DFT results

potassium technetium arsenide K₆TcAs₄ (P6₃mc) by r²SCAN => net magnetic moment μ 0.1 μB per atom